{"formula": "ScAlN₂", "sg": "Pmc2₁", "xc": "PBEsol", "enthalpy of formation [eV atom⁻¹]": -1.60}